DFT results

Q: What does r²SCAN give for ordered W0.5Mo0.5S0.5Se1.5 (space group No. 31)?
A: The computed band gap is 0.89 eV.

Task: estimate the HSE06@PBE result for ordered Na0.625Li0.375F (space group No. 139).
Answer: computed band gap 9.10 eV